Computed values

## LaCoIrGe2 (100) [No. 119], 6.1 Å slab
PBEsol results
electron work function: 3.85 eV